DFT-HSE06 gives a Co<sub>Ga</sub> center in gallium monoarsenide (charge -1, spin 3/2, about Td symmetry, nucleus: As with 1 Co at 2.42 Å and 3 Ga at 2.43 Å, 2.42 Å from the atom with the most spin, mean of 4 alike) (remark: the isotropic part lacks core polarization; in a test radical the isotropic part was over 25% off the all-electron value) a Fermi contact hyperfine constant of ⁷⁵As of 42.2 MHz and an axial hyperfine interaction parameter b for ⁷⁵As (where A∥ = a + 2b) of 1.79 MHz.